LAK on r2SCAN geometries run on amorphous In-Ga-Zn oxide (In:Ga:Zn = 2:2:1), In atom (bonded to 5 O; to 6 O without the defect; 3.70 Å from the defect) at interstitial H (charge +1; as a hydroxyl; nearest metals Ga at 2.4 Å, In at 2.5 Å, Ga at 2.7 Å, Ga at 2.8 Å and In at 3.2 Å) (remark: such values missed their lab check, which had only other elements; a learned potential made the glass) finished: ¹¹⁵In quadrupolar coupling constant C_Q = -214 MHz
HSE06 on r2SCAN geometries run on amorphous In-Ga-Zn oxide (In:Ga:Zn = 4:2:3), In atom (bonded to 6 O at 2.10 to 2.29 Å), defect-free, quenched sample 5 (remark: such values missed their lab check, which had only other elements; a learned potential made the glass) finished: ¹¹⁵In quadrupolar coupling constant C_Q = -166 MHz
r2SCAN meta-GGA run on amorphous indium zinc oxide with an atomic In:Zn ratio of 5:1, In atom (bonded to 5 O; 2.93 Å from the defect) at interstitial H (charge -1; as H on metal; nearest metals In at 1.9 Å, In at 2.0 Å, In at 2.7 Å, In at 2.9 Å and In at 3.4 Å) (remark: such values missed their lab check, which had only other elements; a learned potential made the glass; usually not the lowest form at this charge; includes a lasting rearrangement of the glass) finished: ¹¹⁵In quadrupolar coupling constant C_Q = 205 MHz, quadrupolar asymmetry = 0.60
LAK on r2SCAN geometries run on low-density a-InGaZnO4 (ρ = 5.24 g/cm³), In atom (bonded to 5 O at 2.04 to 2.26 Å), defect-free, quenched sample 5 (remark: such values missed their lab check, which had only other elements; a learned potential made the glass) finished: ¹¹⁵In quadrupolar coupling constant C_Q = 266 MHz
LAK on r2SCAN geometries run on amorphous phase of In-Ga-Zn-O with 3:1:1 cation stoichiometry, In atom (bonded to 6 O; to 5 O without the defect; 2.74 Å from the defect) at interstitial H (charge -1; as a hydroxyl; nearest metals In at 2.7 Å, In at 2.7 Å, In at 3.0 Å, In at 3.3 Å and In at 3.5 Å) (remark: such values missed their lab check, which had only other elements; a learned potential made the glass; it may ionize in a larger cell; metals trap two of the electrons, and in HSE06 such forms are almost never as stable as charge +1) finished: ¹¹⁵In quadrupolar coupling constant C_Q = 307 MHz
r2SCAN meta-GGA run on amorphous phase of In-Ga-Zn-O with 10:1:1 cation stoichiometry, In atom (bonded to 5 O; 3.86 Å from the defect) at an O vacancy (charge 0; the missing O was bonded to 2 In and 1 Ga; nearest metals In at 1.7 Å, In at 1.8 Å, Ga at 2.2 Å, In at 3.6 Å and Zn at 3.8 Å) (remark: such values missed their lab check, which had only other elements; a learned potential made the glass; it may ionize in a larger cell) finished: ¹¹⁵In quadrupolar coupling constant C_Q = -119 MHz, quadrupolar asymmetry = 0.88
r2SCAN meta-GGA run on amorphous In-Ga-Zn oxide (In:Ga:Zn = 3:1:2), In atom (bonded to 6 O; to 5 O without the defect; 3.40 Å from the defect) at an O vacancy (charge +2; the missing O was bonded to 2 In and 1 Zn; nearest metals Zn at 2.0 Å, In at 2.3 Å, In at 2.6 Å, Ga at 3.2 Å and Zn at 3.3 Å) (remark: such values missed their lab check, which had only other elements; a learned potential made the glass) finished: ¹¹⁵In quadrupolar coupling constant C_Q = 91 MHz, quadrupolar asymmetry = 0.38
LAK on r2SCAN geometries run on amorphous phase of In-Ga-Zn-O with 2:1:1 cation stoichiometry, In atom (bonded to 5 O; to 6 O without the defect; 2.42 Å from the defect) at an O vacancy (charge +2; the missing O was bonded to 3 In and 1 Zn; nearest metals In at 2.2 Å, In at 2.2 Å, In at 2.4 Å, Zn at 2.9 Å and In at 3.6 Å) (remark: such values missed their lab check, which had only other elements; a learned potential made the glass; includes a lasting rearrangement of the glass) finished: ¹¹⁵In quadrupolar coupling constant C_Q = 317 MHz
LAK on r2SCAN geometries run on amorphous indium gallium oxide with an atomic In:Ga ratio of 1:5, In atom (neighbours O at 2.08, 2.09, 2.13, 2.18 and 2.20 Å; nearest metal Ga at 2.88 Å; 2.38 Å from the defect) at an O vacancy (charge +2; the missing O was bonded to 1 In and 2 Ga; nearest metals Ga at 2.0 Å, In at 2.4 Å, Ga at 2.5 Å, Ga at 3.4 Å and Ga at 3.7 Å) (remark: such values missed their lab check, which had only other elements; a learned potential made the glass; the structure isn't a minimum in HSE06; includes a lasting rearrangement of the glass) finished: ¹¹⁵In quadrupolar coupling constant C_Q = 355 MHz, quadrupolar asymmetry = 0.51
LAK on r2SCAN geometries run on amorphous phase of In-Ga-Zn-O with 1:2:1 cation stoichiometry, In atom (bonded to 6 O at 2.06 to 2.61 Å), defect-free, quenched sample 1 (remark: such values missed their lab check, which had only other elements; a learned potential made the glass) finished: ¹¹⁵In quadrupolar coupling constant C_Q = 227 MHz
HSE06 on r2SCAN geometries run on amorphous In-Ga oxide (In:Ga = 1:2), In atom (bonded to 5 O; to 6 O without the defect; 3.62 Å from the defect) at an O vacancy holding one H (charge +1; as H on metal; the missing O was bonded to 4 In; nearest metals In at 2.1 Å, In at 2.2 Å, In at 2.3 Å, Ga at 3.3 Å and In at 3.6 Å) (remark: such values missed their lab check, which had only other elements; a learned potential made the glass) finished: ¹¹⁵In quadrupolar coupling constant C_Q = -401 MHz
HSE06 on r2SCAN geometries run on amorphous phase of In-Ga-Zn-O with 2:1:2 cation stoichiometry, In atom (bonded to 5 O; 3.82 Å from the defect) at interstitial H (charge -1; as a hydroxyl; nearest metals In at 2.6 Å, In at 2.6 Å, Zn at 2.7 Å, Zn at 2.8 Å and Zn at 3.0 Å) (remark: such values missed their lab check, which had only other elements; a learned potential made the glass; it may ionize in a larger cell; metals trap two of the electrons, and in HSE06 such forms are almost never as stable as charge +1; includes a lasting rearrangement of the glass) finished: ¹¹⁵In quadrupolar coupling constant C_Q = 245 MHz
LAK on r2SCAN geometries run on amorphous indium zinc oxide with an atomic In:Zn ratio of 1:5, In atom (with a share of the trapped electrons; neighbours O at 2.20, 2.20, 2.25 and 2.46 Å; nearest metal Zn at 2.85 Å; 3.07 Å from the defect) at interstitial H (charge -1; as a hydroxyl; nearest metals Zn at 2.3 Å, Zn at 2.4 Å, Zn at 2.4 Å, Zn at 2.5 Å and In at 2.8 Å) (remark: such values missed their lab check, which had only other elements; a learned potential made the glass; it may ionize in a larger cell; metals trap two of the electrons, and in HSE06 such forms are almost never as stable as charge +1; the sign means little, as η is near 1) finished: ¹¹⁵In quadrupolar coupling constant C_Q = -148 MHz, quadrupolar asymmetry = 0.99
r2SCAN meta-GGA run on amorphous In-Ga-Zn oxide (In:Ga:Zn = 1:1:2), In atom (bonded to 6 O at 2.11 to 2.27 Å), defect-free, quenched sample 4 (remark: such values missed their lab check, which had only other elements; a learned potential made the glass) finished: ¹¹⁵In quadrupolar coupling constant C_Q = -171 MHz, quadrupolar asymmetry = 0.75
HSE06 on r2SCAN geometries run on amorphous indium gallium oxide with an atomic In:Ga ratio of 2:1, In atom (bonded to 5 O; 3.95 Å from the defect) at interstitial H (charge -1; as H on metal; nearest metals In at 1.9 Å, In at 2.0 Å, In at 2.4 Å, Ga at 2.7 Å and Ga at 3.2 Å) (remark: such values missed their lab check, which had only other elements; a learned potential made the glass; usually not the lowest form at this charge) finished: ¹¹⁵In quadrupolar coupling constant C_Q = -283 MHz
HSE06 on r2SCAN geometries run on amorphous In2O3, In atom (bonded to 5 O; 2.66 Å from the defect) at an O vacancy (charge 0; the missing O was bonded to 4 In; nearest metals In at 2.0 Å, In at 2.0 Å, In at 2.4 Å, In at 2.7 Å and In at 4.0 Å) (remark: such values missed their lab check, which had only other elements; a learned potential made the glass; it may ionize in a larger cell; the sign means little, as η is near 1) finished: ¹¹⁵In quadrupolar coupling constant C_Q = -202 MHz
r2SCAN meta-GGA run on amorphous phase of In-Ga-Zn-O with 5:1:3 cation stoichiometry, In atom (neighbours O at 2.04, 2.07, 2.11, 2.17 and 2.56 Å; nearest metal Ga at 3.22 Å; 2.47 Å from the defect) at an O vacancy (charge +2; the missing O was bonded to 3 In; nearest metals In at 2.1 Å, In at 2.4 Å, In at 2.5 Å, Ga at 3.1 Å and Zn at 3.5 Å) (remark: such values missed their lab check, which had only other elements; a learned potential made the glass) finished: ¹¹⁵In quadrupolar coupling constant C_Q = 302 MHz, quadrupolar asymmetry = 0.31
LAK on r2SCAN geometries run on amorphous phase of In-Ga-Zn-O with 4:1:1 cation stoichiometry, In atom (bonded to 4 O; 3.31 Å from the defect) at an O vacancy holding one H (charge +1; as H on metal; the missing O was bonded to 4 In; nearest metals In at 2.0 Å, In at 2.3 Å, In at 2.6 Å, In at 2.6 Å and In at 3.5 Å) (remark: such values missed their lab check, which had only other elements; a learned potential made the glass) finished: ¹¹⁵In quadrupolar coupling constant C_Q = -153 MHz
r2SCAN with semicore states run on amorphous indium gallium oxide with an atomic In:Ga ratio of 3:1, In atom (bonded to 5 O at 2.05 to 2.19 Å), defect-free, quenched sample 3 (remark: such values missed their lab check, which had only other elements; a learned potential made the glass) finished: ¹¹⁵In quadrupolar coupling constant C_Q = 297 MHz
LAK on r2SCAN geometries run on amorphous indium zinc oxide with an atomic In:Zn ratio of 1:3, In atom (bonded to 5 O; 2.68 Å from the defect) at interstitial H (charge +1; as a hydroxyl; nearest metals Zn at 2.2 Å, Zn at 2.3 Å, In at 2.7 Å, In at 2.8 Å and Zn at 2.9 Å) (remark: such values missed their lab check, which had only other elements; a learned potential made the glass) finished: ¹¹⁵In quadrupolar coupling constant C_Q = 306 MHz
HSE06 on r2SCAN geometries run on amorphous indium zinc oxide with an atomic In:Zn ratio of 1:1, In atom (with a share of the trapped electrons; neighbours O at 2.04, 2.42 and 2.43 Å; H at 2.35 Å; nearest metal In at 2.82 Å; 2.22 Å from the defect) at an O vacancy holding one H (charge -1; as H on metal; the missing O was bonded to 1 In and 3 Zn; nearest metals Zn at 1.8 Å, Zn at 2.1 Å, In at 2.2 Å, Zn at 2.4 Å and Zn at 3.3 Å) (remark: such values missed their lab check, which had only other elements; a learned potential made the glass; it may ionize in a larger cell; metals trap two of the electrons, and in HSE06 such forms are almost never as stable as charge +1) finished: ¹¹⁵In quadrupolar coupling constant C_Q = -552 MHz, quadrupolar asymmetry = 0.45
LAK on r2SCAN geometries run on amorphous In-Zn oxide (In:Zn = 1:2), In atom (bonded to 6 O; 2.62 Å from the defect) at interstitial H (charge -1; as H on metal; nearest metals Zn at 1.5 Å, In at 2.2 Å, Zn at 2.5 Å, In at 2.6 Å and Zn at 2.8 Å) (remark: such values missed their lab check, which had only other elements; a learned potential made the glass; usually not the lowest form at this charge; includes a lasting rearrangement of the glass) finished: ¹¹⁵In quadrupolar coupling constant C_Q = -297 MHz
LAK on r2SCAN geometries run on amorphous phase of In-Ga-Zn-O with 3:2:1 cation stoichiometry, In atom (bonded to 5 O and 1 H; to 5 O without the defect; 2.00 Å from the defect) at interstitial H (charge -1; as H on metal; nearest metals In at 1.9 Å, In at 2.0 Å, Ga at 2.8 Å, Ga at 3.0 Å and In at 3.5 Å) (remark: such values missed their lab check, which had only other elements; a learned potential made the glass; the structure isn't a minimum in HSE06; usually not the lowest form at this charge) finished: ¹¹⁵In quadrupolar coupling constant C_Q = -148 MHz
r2SCAN meta-GGA run on amorphous phase of In-Ga-Zn-O with 5:1:6 cation stoichiometry, In atom (neighbours O at 2.12, 2.13, 2.15, 2.16 and 2.20 Å; nearest metal Zn at 3.05 Å; 2.19 Å from the defect) at an O vacancy (charge +2; the missing O was bonded to 1 In, 1 Ga and 2 Zn; nearest metals In at 2.2 Å, Zn at 2.6 Å, Zn at 2.8 Å, Ga at 2.9 Å and Zn at 3.0 Å) (remark: such values missed their lab check, which had only other elements; a learned potential made the glass; the structure isn't a minimum in HSE06) finished: ¹¹⁵In quadrupolar coupling constant C_Q = 243 MHz, quadrupolar asymmetry = 0.29
r2SCAN meta-GGA run on amorphous indium gallium oxide with an atomic In:Ga ratio of 1:1, In atom (neighbours O at 2.09, 2.09, 2.10, 2.13 and 2.15 Å; nearest metal Ga at 3.20 Å; 2.33 Å from the defect) at an O vacancy (charge +2; the missing O was bonded to 3 In and 1 Ga; nearest metals Ga at 2.0 Å, In at 2.3 Å, In at 2.5 Å, In at 2.7 Å and In at 3.3 Å) (remark: such values missed their lab check, which had only other elements; a learned potential made the glass) finished: ¹¹⁵In quadrupolar coupling constant C_Q = 301 MHz, quadrupolar asymmetry = 0.52
HSE06 on r2SCAN geometries run on amorphous phase of In-Ga-Zn-O with 2:1:3 cation stoichiometry, In atom (bonded to 6 O at 2.03 to 2.37 Å), defect-free, quenched sample 2 (remark: such values missed their lab check, which had only other elements; a learned potential made the glass) finished: ¹¹⁵In quadrupolar coupling constant C_Q = -323 MHz